compound; space group; functional; formation enthalpy [eV atom⁻¹]; observed
cubic Co2P; Fm-3m, #225; PET-OMat-S (machine-learned potential); -0.6; Co2P (Pnma): formation enthalpy = -45 kcal/mol (298 K)